First-principles data

We ran optB88-vdW//r2SCAN+rVV10 on the reaction RuCpEt(CO)2 → RuC9H10O2* (in which its C bonds to the surface's N; RuCpEt(CO)2 = dicarbonyl(cyclopentadienyl)(ethyl)ruthenium) on distorted cubic TaN(100), bare (supercell area of 1.54 nm²) (remark: r2SCAN+rVV10 missed its lab check on barriers; a structure isn't fully relaxed; its electronic state is in doubt; the ideal slab's distortion is peculiar to this cell) and found that its reaction barrier from the adsorbed state is 0.97 eV and its E_TS relative to the separated reactants is -1.68 eV.
We ran rev-vdW-DF2//r2SCAN+rVV10 on the reaction [C6H6N]H* + Ru(EtCp)2 → [C6H6N]Ru(EtCp)* + EtCpH (Ru(EtCp)2 = bis(ethylcyclopentadienyl)ruthenium) at a full inhibitor layer of aniline (bound by aniline → aniline*; 3.3 per nm²), less one molecule per cell, on amorphous HfO2 surface with 6.7 F atoms per nm² (supercell area of 1.19 nm²) (remark: not checked against measurements; one patch of a glass that a learned potential made; other bonds change too; the slab has a lower form) and found that its reaction energy from the separated reactants to the adsorbed products is 1.20 eV and its reaction energy including product desorption, relative to the separated reactants is 2.05 eV.
We ran transition-state theory on rev-vdW-DF2//r2SCAN+rVV10 on TaCl5 adsorbed on a full inhibitor layer of aniline (bound by aniline → C6H6N* + ½ H2; 2.7 per nm²), less one molecule per cell, on bare W(110) (1.48 nm² cell, gas at 10 Pa) (remark: not checked against measurements; with estimated vibrations) and found that its log10 θ_eq of the intact molecule at 400 °C, neglecting reactions is 0.0.
When the reaction F* + MoCl5 → Cl* + MoFCl4 at a full inhibitor layer of aniline (bound by aniline → aniline*; 0.9 per nm²) on amorphous Al2O3 surface with 7.2 F atoms per nm² (supercell area of 1.11 nm²) is calculated with optB88-vdW//r2SCAN+rVV10 (remark: not checked against measurements; one patch of a glass that a learned potential made; the slab has a lower form), the reaction energy including product desorption, relative to the separated reactants is 0.16 eV.
We ran transition-state theory on rev-vdW-DF2//r2SCAN+rVV10 on the reaction O-[C4H12NSi]* + MoCl5 → O-MoCl4* + [C4H12NSi]Cl at a full inhibitor layer of bis(dimethylamino)dimethylsilane (bound by SiMe2(NMe2)2 + H* → SiC4H12N* + C2H7N; 2.0 per nm²) on β-Si3N4(0001) surface terminated with 6.0 OH nm⁻² and 6.0 NH nm⁻² (lateral cell area 1.50 nm², under 10 Pa of gas) (remark: not checked against measurements; an unconfirmed saddle; the slab has a lower form; with estimated vibrations) and found that its base-10 logarithm of the unimolecular rate constant from the adsorbed state in s⁻¹ at 400 °C is -15.2.
We ran optB88-vdW//r2SCAN+rVV10 on the reaction O-H* + MoF6 → O-MoF5* + HF on GaN(0001), with OH on three in four of the top Ga atoms and H2O on the rest (1.05 nm² cell) (remark: not checked against measurements; the polar slab has an unscreened field; the slab has a lower form) and found that its reaction energy from the separated reactants to the adsorbed products is -1.20 eV, its reaction energy including product desorption, relative to the separated reactants is -0.36 eV, its reaction energy from the separated reactants to the separated products, with the surface annealed is -0.81 eV and its desorption energy of the gaseous by-product is 0.84 eV.
When the reaction Ru(acac)2(CO)2 → Ru(acac)(CO)2* + acac* (Ru(acac)2(CO)2 = bis(acetylacetonato)dicarbonylruthenium) on bare copper(111) (supercell area of 1.48 nm²) is calculated with r2SCAN+rVV10 (remark: this method missed its lab check on barriers; a higher saddle may lie on the way; the adsorbed molecule has a nearly broken bond), the reaction barrier from the adsorbed state is 0.18 eV.
We ran transition-state theory on r2SCAN+rVV10 on the reaction Mo(cht)(CO)3 → Mo(cht)(CO)2* + CO* (and then CO leaves to the gas; Mo(cht)(CO)3 = tricarbonyl(cycloheptatriene)molybdenum) at a full inhibitor layer of ethanol (bound by EtOH → C2H5O* + ½ H2; 6.7 per nm²) on bare (100) face of TiN (lateral cell area 1.78 nm², under 10 Pa of gas) (remark: not checked against measurements; a higher saddle may lie on the way; from a constrained structure, not a true saddle; its electronic state is in doubt; with estimated vibrations) and found that its log10 of the net turnover frequency in s⁻¹ at 150 °C, neglecting competing reactions is -24.8, its log10 of the net turnover frequency in s⁻¹ at 250 °C, neglecting competing reactions is -20.7 and its log10 of the net turnover frequency in s⁻¹ at 350 °C, neglecting competing reactions is -17.9.
We ran r2SCAN+rVV10 on bis(diethylamino)silane adsorbed on a full inhibitor layer of butanethiol (bound by BuSH → C4H9S* + ½ H2; 5.7 per nm²) on bare ruthenium(0001) (supercell area of 1.57 nm²) and found that its nearest molecule-to-inhibitor H-H distance is 2.18 Å, its z(Si, precursor) − z(top heavy atom, undisturbed layer) is 3.6 Å and its Bader charge of the adsorbate is 0.01 e.
When the reaction Ru(tmm)(CO)3 → Ru(tmm)(CO)2* + CO (Ru(tmm)(CO)3 = tricarbonyl(trimethylenemethane)ruthenium) on dimerized Si(100)-(2×1) surface saturated with one Cl atom per dimer atom (supercell area of 1.18 nm²) is calculated with HSE06-D3(BJ)//r2SCAN+rVV10 with a ωB97M-V cluster correction (remark: r2SCAN+rVV10 missed its lab check on barriers), the E_TS relative to the separated reactants is 1.74 eV.
When the reaction N-H* + Ru(tmm)(CO)3 → N-Ru(CO)3(tmm·H)* (Ru(tmm)(CO)3 = tricarbonyl(trimethylenemethane)ruthenium) on α-cristobalite SiO2(101) surface with 4.9 NH2 groups per nm² (supercell area of 1.63 nm²) is calculated with rev-vdW-DF2//r2SCAN+rVV10 (remark: not checked against measurements; the slab has a lower form; the surface is metastable, as it has a lower form), the reaction energy from the separated reactants to the adsorbed products is -0.08 eV.
We ran transition-state theory on HSE06-D3(BJ)//r2SCAN+rVV10 on the reaction HfCl4 → HfCl3* + Cl* at a full inhibitor layer of (dimethylamino)trimethylsilane (bound by SiMe3(NMe2) + H* → SiC3H9* + C2H7N; 2.8 per nm²) on OH-covered wurtzite CoO(0001) (5.7 bridging OH/nm²) as a model for the native oxide on Co (lateral cell area 1.40 nm², under 10 Pa of gas) (remark: not checked against measurements; a product has no bond to the surface, and might desorb; a surface atom is drawn up, over an unknown barrier; the product can fall back, so it assumes a further step that takes 1 s; with estimated vibrations) and found that its log10 of the net turnover frequency in s⁻¹ at 150 °C, neglecting competing reactions is -13.0, its log10 of the net turnover frequency in s⁻¹ at 250 °C, neglecting competing reactions is -10.7 and its log10 of the net turnover frequency in s⁻¹ at 350 °C, neglecting competing reactions is -10.1.